orthorhombic AlIrRhY2 (space group Imm2, #44) by r2SCAN → imaginary part of the interband dielectric function at 0.5 eV 64, imaginary part of the interband dielectric function at 0.75 eV 47, imaginary part of the interband dielectric function at 1 eV 28, imaginary part of the interband dielectric function at 1.25 eV 20, imaginary part of the interband dielectric function at 1.5 eV 17, imaginary part of the interband dielectric function at 2 eV 13
orthorhombic Rh2Ge (space group Pnma, #62) by r2SCAN → imaginary part of the interband dielectric function at 3 eV 14, imaginary part of the interband dielectric function at 5 eV 8.3
Pd3InBi2 (space group Cmcm) by r2SCAN → imaginary part of the interband dielectric function at 3 eV 9.0, imaginary part of the interband dielectric function at 5 eV 5.5
orthorhombic Pt2RhSc5 (space group Pbam, #55) by r2SCAN → imaginary part of the interband dielectric function at 0.5 eV 60, imaginary part of the interband dielectric function at 0.75 eV 40, imaginary part of the interband dielectric function at 1 eV 29, imaginary part of the interband dielectric function at 1.25 eV 28, imaginary part of the interband dielectric function at 1.5 eV 25, imaginary part of the interband dielectric function at 2 eV 15
tetragonal Pd9Nb2Hf (space group I4/mmm, #139) by r2SCAN → imaginary part of the interband dielectric function at 0.5 eV 16, imaginary part of the interband dielectric function at 0.75 eV 14, imaginary part of the interband dielectric function at 1 eV 19, imaginary part of the interband dielectric function at 1.25 eV 24, imaginary part of the interband dielectric function at 1.5 eV 25, imaginary part of the interband dielectric function at 2 eV 26
monoclinic GaAu2Ag8 (space group C2/m, #12) by r2SCAN → imaginary part of the interband dielectric function at 3 eV 3.9, imaginary part of the interband dielectric function at 5 eV 4.0
Ti2Mn3Si (space group P63/mmc) by r2SCAN → imaginary part of the interband dielectric function at 3 eV 19, imaginary part of the interband dielectric function at 5 eV 8.8
monoclinic RhCaSi (space group P21/c, #14) by r2SCAN → imaginary part of the interband dielectric function at 3 eV 12, imaginary part of the interband dielectric function at 5 eV 5.1
cubic AgIrMg2 (space group Fm-3m, #225) by r2SCAN → imaginary part of the interband dielectric function at 0.5 eV 84, imaginary part of the interband dielectric function at 0.75 eV 38, imaginary part of the interband dielectric function at 1 eV 28, imaginary part of the interband dielectric function at 1.25 eV 26, imaginary part of the interband dielectric function at 1.5 eV 17, imaginary part of the interband dielectric function at 2 eV 13
TiNiPt2 (space group P4/mmm) by r2SCAN → imaginary part of the interband dielectric function at 3 eV 29, imaginary part of the interband dielectric function at 5 eV 7.5
monoclinic AlGa6Zn (space group C2/m, #12) by r2SCAN → imaginary part of the interband dielectric function at 3 eV 8.0, imaginary part of the interband dielectric function at 5 eV 2.3
monoclinic Pd2NiTe4 (space group C2/m, #12) by r2SCAN → imaginary part of the interband dielectric function at 0.5 eV 134, imaginary part of the interband dielectric function at 0.75 eV 81, imaginary part of the interband dielectric function at 1 eV 51, imaginary part of the interband dielectric function at 1.25 eV 33, imaginary part of the interband dielectric function at 1.5 eV 23, imaginary part of the interband dielectric function at 2 eV 15
tetragonal TiErGe (space group P4/nmm, #129) by r2SCAN → imaginary part of the interband dielectric function at 3 eV 12, imaginary part of the interband dielectric function at 5 eV 7.9
hexagonal NiFe3Nb2 (space group P63/mmc, #194) by r2SCAN → imaginary part of the interband dielectric function at 0.5 eV 135, imaginary part of the interband dielectric function at 0.75 eV 90, imaginary part of the interband dielectric function at 1 eV 58, imaginary part of the interband dielectric function at 1.25 eV 45, imaginary part of the interband dielectric function at 1.5 eV 45, imaginary part of the interband dielectric function at 2 eV 32
trigonal Pd2CuTe6 (space group P-31m, #162) by r2SCAN+rVV10 → imaginary part of the interband dielectric function at 0.5 eV 139, imaginary part of the interband dielectric function at 0.75 eV 67, imaginary part of the interband dielectric function at 1 eV 56, imaginary part of the interband dielectric function at 1.25 eV 44, imaginary part of the interband dielectric function at 1.5 eV 36, imaginary part of the interband dielectric function at 2 eV 18
Zr3IrAl3 (space group Cmcm) by r2SCAN → imaginary part of the interband dielectric function at 0.5 eV 59, imaginary part of the interband dielectric function at 0.75 eV 40, imaginary part of the interband dielectric function at 1 eV 31, imaginary part of the interband dielectric function at 1.25 eV 27, imaginary part of the interband dielectric function at 1.5 eV 21, imaginary part of the interband dielectric function at 2 eV 18
monoclinic SnGaIrCa (space group C2/m, #12) by r2SCAN → imaginary part of the interband dielectric function at 0.5 eV 43, imaginary part of the interband dielectric function at 0.75 eV 28, imaginary part of the interband dielectric function at 1 eV 22, imaginary part of the interband dielectric function at 1.25 eV 19, imaginary part of the interband dielectric function at 1.5 eV 18, imaginary part of the interband dielectric function at 2 eV 14
tetragonal Ga3Ir4TiLa2 (space group P-4m2, #115) by r2SCAN → imaginary part of the interband dielectric function at 3 eV 17, imaginary part of the interband dielectric function at 5 eV 9.1
tetragonal SnZnAg2 (space group P4/mmm, #123) by r2SCAN → imaginary part of the interband dielectric function at 3 eV 9.4, imaginary part of the interband dielectric function at 5 eV 3.7
tetragonal GaSc2YO (space group P4/mmm, #123) by r2SCAN → imaginary part of the interband dielectric function at 3 eV 10, imaginary part of the interband dielectric function at 5 eV 6.5
HfPd2Ga2 (space group Pmmn) by r2SCAN → imaginary part of the interband dielectric function at 3 eV 12, imaginary part of the interband dielectric function at 5 eV 11
monoclinic PtYSi3 (space group P2/m, #10) by r2SCAN → imaginary part of the interband dielectric function at 0.5 eV 37, imaginary part of the interband dielectric function at 0.75 eV 36, imaginary part of the interband dielectric function at 1 eV 31, imaginary part of the interband dielectric function at 1.25 eV 20, imaginary part of the interband dielectric function at 1.5 eV 16, imaginary part of the interband dielectric function at 2 eV 16
SrPdSn2 (space group R-3m) by r2SCAN → imaginary part of the interband dielectric function at 0.5 eV 11, imaginary part of the interband dielectric function at 0.75 eV 8.6, imaginary part of the interband dielectric function at 1 eV 8.5, imaginary part of the interband dielectric function at 1.25 eV 17, imaginary part of the interband dielectric function at 1.5 eV 18, imaginary part of the interband dielectric function at 2 eV 14
tetragonal Ag4Mg5 (space group I4/mmm, #139) by r2SCAN → imaginary part of the interband dielectric function at 0.5 eV 86, imaginary part of the interband dielectric function at 0.75 eV 26, imaginary part of the interband dielectric function at 1 eV 13, imaginary part of the interband dielectric function at 1.25 eV 11, imaginary part of the interband dielectric function at 1.5 eV 13, imaginary part of the interband dielectric function at 2 eV 18
ZrNiAl (space group P-62m) by r2SCAN → imaginary part of the interband dielectric function at 0.5 eV 20, imaginary part of the interband dielectric function at 0.75 eV 36, imaginary part of the interband dielectric function at 1 eV 33, imaginary part of the interband dielectric function at 1.25 eV 32, imaginary part of the interband dielectric function at 1.5 eV 28, imaginary part of the interband dielectric function at 2 eV 27
Ni3In2Te2 (space group R-3m) by r2SCAN → imaginary part of the interband dielectric function at 0.5 eV 47, imaginary part of the interband dielectric function at 0.75 eV 34, imaginary part of the interband dielectric function at 1 eV 24, imaginary part of the interband dielectric function at 1.25 eV 19, imaginary part of the interband dielectric function at 1.5 eV 17, imaginary part of the interband dielectric function at 2 eV 17
tetragonal GeP by r2SCAN → imaginary part of the interband dielectric function at 3 eV 21, imaginary part of the interband dielectric function at 5 eV 13
orthorhombic Pd3Zr2Si4 (space group Cmce, #64) by r2SCAN → imaginary part of the interband dielectric function at 3 eV 15, imaginary part of the interband dielectric function at 5 eV 9.9
tetragonal GaZn2Ir4Ge (space group P4/mmm, #123) by r2SCAN → imaginary part of the interband dielectric function at 3 eV 13, imaginary part of the interband dielectric function at 5 eV 7.7
orthorhombic WGe2 (space group Pnma, #62) by r2SCAN → imaginary part of the interband dielectric function at 0.5 eV 10, imaginary part of the interband dielectric function at 0.75 eV 7.6, imaginary part of the interband dielectric function at 1 eV 8.3, imaginary part of the interband dielectric function at 1.25 eV 8.4, imaginary part of the interband dielectric function at 1.5 eV 8.9, imaginary part of the interband dielectric function at 2 eV 11
tetragonal AlHfY (space group P4/nmm, #129) by r2SCAN → imaginary part of the interband dielectric function at 0.5 eV 61, imaginary part of the interband dielectric function at 0.75 eV 30, imaginary part of the interband dielectric function at 1 eV 32, imaginary part of the interband dielectric function at 1.25 eV 31, imaginary part of the interband dielectric function at 1.5 eV 27, imaginary part of the interband dielectric function at 2 eV 14
orthorhombic GaRh5Mg6 (space group Immm, #71) by r2SCAN → imaginary part of the interband dielectric function at 3 eV 7.9, imaginary part of the interband dielectric function at 5 eV 5.6